Relaxed structures from a DFT study of interstitial Cu at the Sb core of the 30° Shockley partial in AlSb (F-43m)

They can include metastable forms and reference structures, such as a clean host or a free molecule. Learned potentials proposed many of the starting structures, and made any amorphous part.

The defect in the dipole's cell (Al288CuSb288, charge +1), relaxed in r2SCAN:
577
Lattice="23.3494 -21.4254 1.0394 22.1577 21.4254 -0.9375 0 0 17.4789" pbc="T T T"
Sb 13.612 10.253 -0.399
Al 16.157 11.134 -0.262
Al 31.292 11.133 -0.329
Sb 18.731 6.686 -0.211
Sb 26.31 6.667 -0.178
Al 28.825 7.55 -0.237
Al 21.263 7.565 -0.174
Sb 21.229 10.238 -0.189
Sb 28.788 10.223 -0.241
Al 23.755 11.122 -0.184
Sb 16.183 13.814 -0.233
Al 18.723 14.699 -0.155
Al 26.271 14.685 -0.18
Sb 23.872 3.104 -0.09
Al 18.807 4.016 -0.135
Al 26.388 3.994 -0.117
Sb 23.753 13.798 -0.146
Sb 18.791 17.375 -0.063
Sb 26.297 17.364 -0.096
Al 24.004 0.433 0.041
Al 16.584 0.455 0.045
Al 21.329 18.282 -0.036
Sb 14.12 -0.478 0.115
Al 14.143 -3.166 0.304
Al 29.271 -3.117 0.253
Sb 31.911 -7.555 0.421
Sb 34.465 -3.908 0.416
Al 11.679 -6.871 0.503
Al 34.444 -6.61 0.524
Sb 11.706 -4.23 0.509
Sb 9.131 -7.635 0.642
Al 6.642 -3.158 0.767
Al 37.026 -3.064 0.911
Sb 6.708 -0.457 0.917
Al 4.25 0.484 1.042
Sb 44.903 -0.462 1.166
Al 42.401 0.448 1.232
Sb 4.592 3.144 1.311
Al 7.14 4.034 1.331
Sb 37.195 -0.405 1.367
Sb 7.226 6.704 1.485
Al 37.579 4.078 1.616
Sb 37.619 6.74 1.656
Al 9.776 7.562 1.684
Sb 12.446 3.107 1.782
Sb 35.073 3.257 1.81
Al 32.586 7.614 1.805
Sb 32.566 10.277 1.832
Al 12.344 11.176 1.76
Sb 10.456 -0.765 1.92
Sb 14.903 6.675 1.87
Sb 30.094 6.676 1.939
Sb 17.427 10.243 1.937
Al 15.039 4.004 1.986
Al 30.161 3.999 2.005
Sb 22.527 6.67 2.018
Al 17.45 7.566 1.962
Al 25.049 7.553 2.008
Sb 25.01 10.226 1.997
Al 19.963 11.127 1.994
Al 27.529 11.106 1.953
Sb 19.976 13.804 2.032
Sb 27.513 13.779 1.988
Sb 32.742 -0.453 2.12
Sb 20.079 3.113 2.07
Sb 27.654 3.105 2.07
Al 22.604 3.998 2.083
Al 22.505 14.696 2.05
Sb 22.559 17.373 2.142
Al 25.081 18.28 2.117
Sb 25.304 -0.46 2.22
Al 20.244 0.445 2.244
Al 27.816 0.434 2.181
Sb 17.734 -0.454 2.291
Al 12.839 0.422 2.251
Sb 20.401 -18.298 2.396
Al 22.919 -17.389 2.358
Sb 22.988 -14.714 2.44
Al 25.511 -13.819 2.448
Al 22.99 -6.688 2.448
Sb 22.93 -4.015 2.375
Al 17.883 -3.127 2.404
Al 25.452 -3.129 2.381
Al 17.97 -13.806 2.506
Sb 17.975 -11.135 2.533
Sb 25.543 -11.144 2.481
Al 28.074 -10.257 2.528
Al 20.491 -10.249 2.483
Sb 20.47 -7.576 2.466
Sb 28.071 -7.581 2.5
Sb 15.379 -4.033 2.498
Sb 30.565 -4.01 2.48
Al 33.092 -3.076 2.532
Al 15.42 -6.711 2.55
Al 30.604 -6.685 2.581
Al 35.057 0.718 2.619
Sb 33.163 -11.171 2.686
Al 12.933 -10.293 2.675
Sb 12.92 -7.626 2.711
Sb 35.716 -7.554 2.741
Al 10.387 -3.381 2.661
Al 7.866 -6.776 2.844
Cu 10.43 1.678 2.769
Sb 7.861 -4.106 2.912
Al 38.266 -6.699 2.981
Al 8.127 0.451 3.005
Sb 38.325 -4.021 3.07
Al 40.887 -3.143 3.17
Sb 3.086 -0.461 3.236
Al 0.589 0.458 3.3
Sb 41.153 -0.474 3.398
Al 38.655 0.4 3.503
Sb 8.429 3.145 3.56
Sb 38.803 3.101 3.751
Sb 11.065 6.64 3.906
Al 36.365 7.608 3.861
Al 11.106 3.954 3.971
Al 33.869 4.176 4.006
Sb 33.827 6.816 3.996
Al 13.614 7.558 4.035
Sb 13.61 10.25 3.971
Al 31.307 11.131 4.038
Al 28.833 7.562 4.129
Sb 28.795 10.235 4.127
Al 16.153 11.138 4.111
Sb 16.173 13.821 4.141
Sb 16.275 3.102 4.209
Sb 31.427 3.105 4.177
Al 18.812 4.005 4.241
Al 26.389 3.995 4.249
Sb 18.726 6.677 4.163
Sb 26.319 6.669 4.189
Al 21.259 7.561 4.196
Sb 21.23 10.236 4.18
Al 23.757 11.124 4.186
Sb 23.764 13.802 4.223
Al 18.714 14.699 4.22
Al 26.285 14.693 4.192
Al 31.522 0.409 4.33
Sb 23.877 3.107 4.276
Sb 18.771 17.376 4.319
Sb 26.337 17.376 4.272
Al 21.307 18.281 4.339
Sb 21.538 -0.455 4.417
Sb 29.021 -0.461 4.412
Al 16.419 0.437 4.448
Al 24.044 0.437 4.396
Sb 24.166 -18.289 4.538
Al 19.144 -17.399 4.597
Al 26.698 -17.377 4.55
Sb 26.773 -14.704 4.639
Al 21.727 -13.821 4.633
Sb 24.257 -7.579 4.642
Sb 19.152 -4.021 4.586
Sb 26.731 -4.023 4.589
Al 21.663 -3.126 4.552
Al 29.257 -3.123 4.63
Sb 13.882 -0.471 4.569
Sb 19.211 -14.719 4.673
Al 29.308 -13.82 4.706
Sb 21.747 -11.144 4.666
Sb 29.357 -11.139 4.727
Al 16.718 -10.257 4.73
Al 24.27 -10.254 4.662
Sb 16.697 -7.586 4.72
Al 19.209 -6.694 4.653
Al 26.786 -6.696 4.67
Al 14.109 -3.146 4.674
Sb 14.212 -11.161 4.827
Al 31.896 -10.247 4.848
Sb 31.916 -7.554 4.79
Sb 34.484 -3.906 4.781
Al 11.626 -6.715 4.884
Al 34.451 -6.61 4.89
Sb 11.605 -4.011 4.923
Sb 9.127 -7.624 5.014
Al 6.702 -3.161 5.148
Al 35.117 0.717 5.234
Al 37.067 -3.098 5.259
Sb 6.984 -0.473 5.254
Al 4.446 0.453 5.376
Sb 44.823 -0.462 5.559
Al 42.323 0.45 5.638
Sb 37.432 -0.473 5.715
Sb 4.638 3.127 5.677
Al 7.178 4.021 5.833
Sb 7.246 6.697 5.852
Al 37.605 4.081 5.955
Sb 37.627 6.742 6.025
Sb 35.116 3.234 6.134
Al 9.793 7.558 6.072
Al 12.345 11.18 6.131
Sb 12.408 3.048 6.227
Sb 14.901 6.669 6.247
Al 32.579 7.624 6.208
Sb 32.564 10.283 6.216
Al 14.956 3.99 6.347
Al 30.149 4.004 6.342
Sb 30.087 6.68 6.308
Al 17.444 7.563 6.333
Sb 17.427 10.24 6.304
Al 27.529 11.104 6.324
Sb 20.089 3.113 6.442
Sb 27.645 3.106 6.441
Sb 22.53 6.671 6.386
Al 25.052 7.553 6.374
Sb 25.011 10.225 6.366
Al 19.964 11.125 6.362
Sb 19.981 13.801 6.397
Sb 27.512 13.776 6.364
Al 22.508 14.696 6.415
Sb 32.962 -0.392 6.473
Al 22.611 3.999 6.453
Sb 22.565 17.373 6.5
Al 25.087 18.284 6.474
Sb 17.766 -0.46 6.598
Sb 25.272 -0.463 6.611
Al 20.267 0.445 6.577
Al 27.772 0.434 6.583
Al 22.905 -17.387 6.731
Sb 20.384 -18.296 6.769
Sb 22.982 -14.712 6.812
Al 25.506 -13.81 6.824
Sb 20.467 -7.575 6.842
Al 22.987 -6.69 6.822
Sb 15.383 -4.04 6.844
Sb 22.925 -4.017 6.752
Sb 30.59 -3.987 6.844
Al 17.885 -3.132 6.76
Al 25.446 -3.132 6.754
Al 12.663 0.423 6.81
Al 17.976 -13.803 6.873
Sb 17.976 -11.132 6.908
Sb 25.544 -11.135 6.851
Al 20.492 -10.248 6.857
Al 28.077 -10.248 6.901
Sb 28.081 -7.57 6.868
Al 15.427 -6.716 6.906
Al 30.616 -6.669 6.948
Al 33.123 -3.041 6.889
Al 12.934 -10.301 7.013
Sb 12.926 -7.638 7.012
Sb 33.167 -11.175 7.055
Sb 35.712 -7.551 7.113
Al 7.864 -6.776 7.224
Al 10.367 -3.286 7.212
Sb 7.86 -4.113 7.319
Al 38.26 -6.694 7.362
Sb 38.306 -4.014 7.468
Sb 3.127 -0.455 7.529
Al 40.866 -3.132 7.553
Al 0.626 0.459 7.614
Al 8.008 0.481 7.571
Sb 10.372 -0.667 7.817
Sb 41.059 -0.456 7.82
Al 38.553 0.475 7.963
Sb 8.479 3.103 7.984
Sb 38.786 3.149 8.136
Al 36.361 7.612 8.228
Al 11.066 3.941 8.333
Al 33.868 4.054 8.348
Sb 11.069 6.635 8.29
Sb 13.613 10.257 8.341
Sb 33.852 6.726 8.355
Al 13.609 7.566 8.403
Al 31.292 11.133 8.411
Sb 31.391 3.132 8.535
Sb 18.733 6.686 8.53
Al 28.825 7.55 8.502
Sb 28.788 10.222 8.499
Al 16.157 11.136 8.479
Sb 16.184 13.816 8.506
Al 31.608 0.47 8.616
Sb 16.282 3.115 8.554
Al 18.808 4.016 8.604
Al 26.388 3.994 8.623
Sb 26.31 6.667 8.562
Al 21.264 7.565 8.565
Sb 21.23 10.238 8.55
Al 23.755 11.121 8.555
Sb 23.753 13.797 8.594
Al 18.723 14.7 8.584
Al 26.27 14.684 8.561
Sb 26.295 17.361 8.645
Sb 29.099 -0.451 8.746
Sb 23.874 3.104 8.651
Sb 18.79 17.376 8.676
Al 21.327 18.283 8.703
Sb 21.492 -0.454 8.799
Al 24.005 0.433 8.78
Al 16.579 0.457 8.788
Sb 24.174 -18.29 8.895
Al 26.706 -17.383 8.909
Al 21.649 -3.125 8.923
Sb 14.123 -0.489 8.873
Al 19.144 -17.392 8.975
Sb 19.21 -14.714 9.046
Sb 26.78 -14.708 8.999
Al 21.726 -13.819 9.006
Sb 21.751 -11.143 9.036
Al 24.273 -10.25 9.034
Sb 24.264 -7.576 9.012
Al 19.195 -6.691 9.025
Al 26.792 -6.689 9.038
Sb 19.135 -4.016 8.959
Sb 26.742 -4.014 8.955
Al 14.143 -3.173 9.041
Al 29.271 -3.117 8.992
Al 29.317 -13.826 9.076
Sb 29.358 -11.144 9.094
Al 16.706 -10.257 9.101
Sb 16.68 -7.583 9.094
Sb 14.19 -11.142 9.199
Al 31.897 -10.25 9.216
Sb 31.912 -7.557 9.16
Al 11.683 -6.876 9.243
Sb 34.466 -3.907 9.155
Al 34.445 -6.61 9.263
Sb 11.715 -4.244 9.255
Sb 9.134 -7.636 9.383
Al 6.637 -3.156 9.516
Al 37.027 -3.063 9.65
Sb 6.693 -0.461 9.675
Al 4.245 0.487 9.784
Sb 44.901 -0.462 9.904
Al 42.4 0.448 9.97
Sb 37.196 -0.404 10.106
Sb 4.606 3.144 10.058
Al 7.167 4.021 10.144
Sb 7.236 6.698 10.233
Al 37.578 4.079 10.356
Sb 37.618 6.741 10.397
Al 9.786 7.56 10.438
Sb 35.072 3.257 10.549
Al 32.585 7.614 10.545
Al 12.344 11.18 10.5
Sb 12.448 3.077 10.564
Sb 14.915 6.688 10.609
Sb 32.566 10.276 10.571
Sb 10.44 -0.671 10.742
Al 14.975 4.013 10.698
Al 30.16 3.999 10.745
Sb 30.093 6.676 10.679
Al 17.453 7.575 10.701
Al 25.049 7.555 10.747
Sb 25.012 10.228 10.736
Sb 17.432 10.25 10.676
Al 19.966 11.132 10.733
Al 27.53 11.109 10.692
Sb 27.519 13.782 10.727
Sb 20.079 3.115 10.811
Sb 27.654 3.106 10.811
Al 22.603 3.999 10.823
Sb 22.527 6.672 10.758
Sb 19.978 13.808 10.772
Al 22.505 14.697 10.789
Sb 32.742 -0.453 10.859
Al 27.815 0.434 10.921
Sb 22.557 17.374 10.881
Al 25.078 18.28 10.856
Sb 17.737 -0.451 11.03
Sb 25.304 -0.459 10.96
Al 12.823 0.45 10.986
Al 20.245 0.447 10.983
Sb 20.4 -18.297 11.133
Al 22.917 -17.388 11.096
Sb 22.929 -4.015 11.116
Al 17.881 -3.124 11.144
Al 25.452 -3.129 11.12
Sb 22.988 -14.713 11.179
Al 17.969 -13.805 11.245
Al 25.512 -13.819 11.189
Sb 25.543 -11.143 11.22
Al 20.49 -10.248 11.223
Sb 20.469 -7.575 11.206
Sb 28.071 -7.579 11.238
Al 22.989 -6.687 11.188
Sb 15.38 -4.034 11.239
Sb 30.565 -4.009 11.219
Sb 17.974 -11.134 11.274
Al 28.074 -10.255 11.268
Al 15.42 -6.71 11.29
Al 30.604 -6.684 11.319
Al 33.092 -3.075 11.272
Sb 33.165 -11.172 11.427
Al 12.934 -10.296 11.416
Al 10.397 -3.288 11.361
Al 35.057 0.718 11.359
Sb 12.922 -7.632 11.451
Sb 35.717 -7.551 11.48
Al 7.87 -6.763 11.581
Sb 7.885 -4.097 11.646
Al 38.267 -6.697 11.72
Al 8.164 0.458 11.737
Sb 38.325 -4.019 11.81
Al 40.887 -3.142 11.909
Sb 3.078 -0.462 11.975
Al 0.584 0.459 12.039
Sb 41.154 -0.473 12.137
Al 38.656 0.4 12.242
Sb 8.501 3.084 12.3
Sb 38.802 3.101 12.49
Sb 11.075 6.625 12.649
Al 36.365 7.609 12.602
Al 11.074 3.925 12.669
Al 33.869 4.177 12.745
Sb 33.828 6.816 12.736
Sb 13.613 10.255 12.71
Al 13.611 7.564 12.766
Al 16.154 11.142 12.849
Al 31.307 11.132 12.777
Sb 16.261 3.116 12.922
Sb 31.427 3.105 12.916
Sb 18.727 6.679 12.9
Sb 26.318 6.67 12.929
Al 21.259 7.562 12.936
Al 28.833 7.563 12.868
Sb 21.231 10.237 12.919
Sb 28.795 10.236 12.866
Al 23.757 11.124 12.925
Sb 16.174 13.824 12.88
Al 26.285 14.692 12.928
Sb 23.875 3.108 13.017
Al 18.798 4.006 12.977
Al 26.388 3.996 12.989
Sb 23.765 13.802 12.962
Al 18.714 14.702 12.959
Sb 26.338 17.374 13.009
Al 24.044 0.438 13.136
Al 31.522 0.409 13.07
Sb 18.771 17.377 13.059
Al 21.306 18.281 13.079
Sb 21.539 -0.454 13.157
Sb 29.021 -0.461 13.151
Al 16.42 0.452 13.181
Sb 24.161 -18.289 13.275
Al 19.144 -17.399 13.335
Al 26.693 -17.38 13.287
Sb 19.151 -4.019 13.326
Sb 26.731 -4.022 13.328
Al 21.662 -3.125 13.292
Sb 13.893 -0.472 13.287
Sb 19.211 -14.719 13.412
Sb 26.776 -14.706 13.377
Al 21.726 -13.821 13.372
Al 29.311 -13.815 13.443
Sb 21.747 -11.144 13.405
Al 24.27 -10.253 13.401
Sb 24.257 -7.579 13.382
Al 19.208 -6.692 13.393
Al 26.785 -6.695 13.409
Al 14.103 -3.143 13.412
Al 29.257 -3.122 13.37
Sb 29.356 -11.135 13.465
Al 16.717 -10.255 13.471
Sb 16.696 -7.584 13.461
Sb 31.916 -7.551 13.528
Sb 34.485 -3.905 13.52
Sb 14.212 -11.159 13.57
Al 31.896 -10.243 13.584
Al 11.624 -6.705 13.616
Al 34.452 -6.608 13.629
Sb 11.595 -4.006 13.627
Sb 9.128 -7.623 13.75
Al 6.703 -3.161 13.872
Al 37.068 -3.097 13.999
Sb 6.97 -0.476 13.971
Al 35.118 0.717 13.973
Al 4.44 0.456 14.111
Sb 44.822 -0.462 14.301
Al 42.322 0.45 14.379
Sb 4.632 3.128 14.413
Sb 37.433 -0.472 14.455
Al 7.18 4.014 14.463
Sb 7.243 6.693 14.585
Al 37.606 4.081 14.695
Sb 37.628 6.742 14.765
Al 9.786 7.565 14.788
Sb 12.404 3.059 14.94
Sb 35.117 3.234 14.873
Al 32.579 7.625 14.948
Al 12.344 11.18 14.869
Sb 14.902 6.673 14.979
Sb 30.087 6.681 15.048
Sb 17.428 10.242 15.042
Sb 32.564 10.285 14.955
Al 14.95 3.994 15.068
Al 30.149 4.005 15.082
Sb 22.529 6.671 15.126
Al 17.445 7.565 15.069
Al 25.051 7.553 15.114
Sb 25.011 10.226 15.105
Al 19.964 11.126 15.101
Al 27.529 11.105 15.063
Sb 19.981 13.802 15.136
Sb 27.512 13.777 15.102
Sb 32.963 -0.392 15.212
Sb 20.082 3.115 15.178
Sb 27.645 3.106 15.18
Al 22.606 3.999 15.192
Al 22.509 14.696 15.154
Sb 22.567 17.373 15.24
Al 25.089 18.284 15.209
Sb 17.766 -0.457 15.331
Al 20.267 0.446 15.317
Al 27.772 0.434 15.322
Sb 25.272 -0.463 15.351
Sb 20.382 -18.296 15.508
Al 22.902 -17.387 15.468
Sb 22.926 -4.017 15.491
Al 17.882 -3.129 15.499
Al 25.447 -3.132 15.494
Al 12.681 0.442 15.513
Sb 22.982 -14.711 15.55
Al 17.976 -13.803 15.612
Al 25.505 -13.81 15.558
Sb 17.977 -11.132 15.648
Sb 25.544 -11.135 15.589
Al 20.492 -10.248 15.596
Al 28.076 -10.245 15.638
Sb 20.468 -7.575 15.582
Sb 28.081 -7.568 15.608
Al 15.425 -6.711 15.647
Al 22.988 -6.69 15.562
Sb 15.378 -4.035 15.583
Sb 30.591 -3.986 15.584
Al 33.123 -3.04 15.629
Sb 12.922 -7.628 15.748
Al 30.616 -6.668 15.687
Sb 33.166 -11.169 15.792
Al 12.932 -10.293 15.753
Sb 35.713 -7.55 15.853
Al 10.369 -3.293 15.919
Al 7.864 -6.776 15.958
Sb 7.86 -4.112 16.048
Al 38.26 -6.693 16.102
Sb 38.307 -4.013 16.208
Al 40.866 -3.132 16.293
Sb 3.129 -0.456 16.267
Al 8.001 0.487 16.276
Al 0.627 0.458 16.356
Sb 10.378 -0.659 16.479
Sb 41.059 -0.456 16.561
Al 38.553 0.475 16.704
Sb 8.456 3.115 16.67
Sb 38.786 3.149 16.876
Al 11.03 3.96 17.011
Sb 11.061 6.648 17.015
Al 36.361 7.614 16.968
Al 33.868 4.054 17.088
Sb 33.852 6.726 17.094
Al 13.607 7.561 17.133
Sb 16.275 3.111 17.283
Sb 31.392 3.133 17.274
Al 31.609 0.47 17.355
Sb 21.491 -0.454 17.538
Sb 29.1 -0.451 17.485
Sb 24.168 -18.29 17.634
Al 26.698 -17.382 17.635
Al 19.145 -17.393 17.716
Sb 26.776 -14.708 17.735
Al 21.727 -13.82 17.745
Sb 19.135 -4.016 17.696
Sb 26.742 -4.014 17.695
Al 21.649 -3.125 17.662
Sb 19.21 -14.715 17.786
Al 29.313 -13.823 17.798
Sb 21.752 -11.143 17.775
Sb 29.356 -11.142 17.831
Al 16.706 -10.257 17.84
Al 24.274 -10.251 17.773
Sb 16.68 -7.582 17.833
Sb 24.264 -7.576 17.751
Al 19.196 -6.691 17.764
Al 26.793 -6.689 17.778
Sb 14.19 -11.14 17.937
Al 31.894 -10.248 17.952
